First-principles data

According to transition-state theory on HSE06-D3(BJ)//r²SCAN+rVV10, the etch step (*Si)Ge(OH)3 → *Si(OH) + Ge(OH)2(g) (Ge(OH)2 leaving) on Si(111):H with one H per top Si (1.15 nm² surface cell) (remark: r2SCAN+rVV10 missed its lab check on barriers) has a decimal logarithm of the rate constant for surmounting the barrier (s⁻¹) at T = 25 °C of -7.2, a decimal logarithm of the rate constant for surmounting the barrier (s⁻¹) at T = 250 °C of 1.2 and a decimal logarithm of the rate constant for surmounting the barrier (s⁻¹) at T = 600 °C of 5.7.
According to transition-state theory on HSE06-D3(BJ)//r²SCAN+rVV10, the reaction O-Hf(MeCp)2(OMe)* + H2O → O-Hf(MeCp)2(OH)* + MeOH (co-reactant's ligand exchange; following O-H* + Hf(MeCp)2Me(OMe) → O-Hf(MeCp)2(OMe)* + CH4; the grafted Hf is bonded to one O of the surface) on hydroxylated (101) surface of α-cristobalite SiO2, 4.9 OH nm⁻², all single silanols (1.63 nm² surface cell) (remark: r2SCAN+rVV10 missed its lab check on barriers; a higher saddle may lie on the way) has a log10 of the rate coefficient in s⁻¹ for crossing the barrier out of the adsorbed state at 300 °C of -0.4 and a log10 of the rate coefficient in s⁻¹ for crossing the barrier out of the adsorbed state at 400 °C of 1.4.
According to transition-state theory on HSE06-D3(BJ)//r²SCAN+rVV10 with a ωB97M-V cluster correction, the reaction SiH2Cl2(g) → SiHCl2* + H* (dissociative adsorption; SiHCl2 goes to the Ge atom and H to the Si atom) at two bonded surface atoms (bare Si and bare Ge) on otherwise H-passivated Si(110) surface (1.25 nm² surface cell) (remark: r2SCAN+rVV10 missed its lab check on barriers) has a log10 of the rate coefficient in s⁻¹ for crossing the barrier out of the adsorbed state at 800 °C of 9.2 and a log10 of the rate coefficient in s⁻¹ for crossing the barrier out of the adsorbed state at 1000 °C of 9.6.